DFT results

Formula, System, Method, Remark, Bader charge on the reacting Si in the TS [e], Bader charge on the reacting F in the TS [e]
α-cristobalite SiO2(101) surface with a coverage of 4.9 Cl/nm², "etch step (*O)3SiCl + HF(g) + H2O(g) → (*O)2SiClF + *OH + H2O(g) (HF breaking the Si-O back bond, with H2O as the proton's relay), in-plane cell area of 1.63 nm²", r2SCAN+rVV10, charges from the smooth valence density, 3.19, -0.84